First-principles data

Formula; Symmetry; Functional; Formation energy per atom [eV per atom]
RuSi₃P₃; Cm; r²SCAN; -0.33